According to r2SCAN+rVV10, an isolated Na atom on suspended defect-free graphene, strained 2% biaxially in tension (at the site where it adsorbs) has a Bader effective charge of Na, positive for electron loss of 0.93 e and a d_min(Na–C) of 2.63 Å.